{"compound": "HfRu₃B", "space_group": "No. 221", "method": "r2SCAN", "avg. Bader charge (Hf) [e]": 1.79, "avg. Bader charge (Ru) [e]": -0.51, "avg. Bader charge (B) [e]": -0.26}
{"compound": "Ca₂AgAl₄Si₃", "space_group": "No. 115", "method": "r2SCAN", "PDOS(E_F) of calcium 3d orbitals per eV per atom of Ca": 0.36, "PDOS(E_F) of silver 4d orbitals per eV per atom of Ag": 0.071, "PDOS(E_F) of aluminum 3p orbitals per eV per atom of Al": 0.33, "PDOS(E_F) of silicon 3p orbitals per eV per atom of Si": 0.16}
{"compound": "RbMgBi", "space_group": "No. 129", "method": "HSE06", "theoretical E_g^dir [eV]": 1.00, "theoretical E_g (with SOC) [eV]": 0.32, "theoretical lowest direct energy gap with spin–orbit effects [eV]": 0.39}
{"compound": "ZrV₂Ni₄As₄", "space_group": "No. 6", "method": "r2SCAN", "PDOS(E_F) of zirconium 4d orbitals per eV per atom of Zr": 0.49, "PDOS(E_F) of vanadium 3d orbitals per eV per atom of V": 0.76, "PDOS(E_F) of nickel 3d orbitals per eV per atom of Ni": 0.31, "PDOS(E_F) of arsenic 4s orbitals per eV per atom of As": 0.013, "PDOS(E_F) of arsenic 4p orbitals per eV per atom of As": 0.15}
{"compound": "AgC₄NH₃I", "space_group": "No. 2", "method": "r²SCAN+rVV10", "elastic stiffness constant C11 [GPa]": 26.8, "elastic stiffness constant C12 [GPa]": 12.6, "elastic stiffness constant C13 [GPa]": 14.8, "elastic stiffness constant C22 [GPa]": 14.7, "elastic stiffness constant C23 [GPa]": 12.7, "elastic stiffness constant C33 [GPa]": 25.5}
{"compound": "Mg6ZnVO8", "space_group": "P4/mmm", "method": "r²SCAN+U", "V quadrupolar coupling constant C_Q (absolute value) [MHz]": 0.952, "max. NQR freq. (V) [MHz]": 0.204}
{"compound": "Cs₂BaCu₂Cl₆", "space_group": "No. 12", "method": "r²SCAN+rVV10", "mean atomic volume [Å³ per atom]": 31.7}
{"compound": "MgHf2Ni2", "space_group": "P4/mbm", "method": "r2SCAN", "remark": "metallic, and in good metals electrons carry most of the heat", "B/G": 2.48, "P-wave velocity V_P [km/s]": 4.42, "transverse elastic wave velocity v_t [km/s]": 2.26, "Debye-averaged speed of sound [km/s]": 2.54, "θ_D [K]": 295, "κ_L,min [W/(m·K)]": 0.76}